Simulation summary

Within r2SCAN+rVV10, a Cl atom (bonded to Ga of the surface) of reacted SiCl4 (split into Cl3Si (on As) and Cl (on Ga)) on bare In0.5Ga0.5As(110) (coverage 0.69 per nm²) (remark: the alloy is an ordered stand-in; other products may be lower) is found to have a Cl–Ga(surf) bond length of 2.19 Å and a z − z(top heavy atom of the adsorbate-free surface) of 1.4 Å.